Computed values

With r2SCAN+rVV10, we obtain for the etch step (*O)2Si(OH)2 + HCOOH(g) → (*O)Si(OCHO)(OH)2 + *OH (HCOOH breaking the Si-O back bond) on (0001)-oriented α-quartz (SiO2) with 9.7 × 10¹⁴ geminal surface hydroxyls per cm² (A_cell = 1.44 nm²) (remark: charges from the smooth valence density) a Bader effective charge of the reacting Si atom at the reaction's saddle point of 3.21 e and a Bader effective charge of the reacting H atom at the reaction's saddle point of 0.68 e.